Simulation summary

B–Ge pair (neutral atoms, isolated), most stable electronic state found within the spin-unrestricted approach; scalar-relativistic r²SCAN; difference between the numbers of majority- and minority-spin electrons at 1.4 Å 1; difference between the numbers of majority- and minority-spin electrons at 1.6 Å 3
Mn–W pair (neutral atoms, isolated), most stable electronic state found within the spin-unrestricted approach; scalar-relativistic PBE0 (remark: unlike r2SCAN's); difference between the numbers of majority- and minority-spin electrons at 0.7 Å 1
Kr–Pb pair (neutral atoms, isolated), most stable electronic state found within the spin-unrestricted approach; scalar-relativistic r²SCAN; difference between the numbers of majority- and minority-spin electrons at 0.35 Å 2; difference between the numbers of majority- and minority-spin electrons at 0.4 Å 2; difference between the numbers of majority- and minority-spin electrons at 0.45 Å 4; difference between the numbers of majority- and minority-spin electrons at 0.5 Å 4; difference between the numbers of majority- and minority-spin electrons at 0.6 Å 4; difference between the numbers of majority- and minority-spin electrons at 0.7 Å 2
an isolated pair of neutral O and W atoms, lowest electronic state found, spin-unrestricted; scalar-relativistic PBE0 (remark: unlike r2SCAN's); difference between the numbers of majority- and minority-spin electrons at 1 Å 2; difference between the numbers of majority- and minority-spin electrons at 1.1 Å 2; difference between the numbers of majority- and minority-spin electrons at 1.2 Å 2; difference between the numbers of majority- and minority-spin electrons at 1.3 Å 2; difference between the numbers of majority- and minority-spin electrons at 1.4 Å 2; difference between the numbers of majority- and minority-spin electrons at 1.5 Å 2